| Formula | System | Functional | Remark | Adsorption energy for molecular (undissociated) adsorption, negative if favorable [eV] |
|---|---|---|---|---|
| bare Ru(0001) | tris(dimethylamino)silane adsorbed on a full inhibitor layer of butanethiol (bound by BuSH → C4H9S* + ½ H2; 5.7 per nm²), 1.57 nm² cell | r2SCAN+rVV10 | not checked against measurements | -0.54 |
| bare W(110) | H2 adsorbed on a full inhibitor layer of CF3COOH (bound by CF3COOH → C2OF3* + O* + ½ H2; 3.4 per nm²), 1.48 nm² cell | RPBE//r2SCAN+rVV10 | r2SCAN+rVV10 missed its lab check on layers' densities and losses | 0.27 |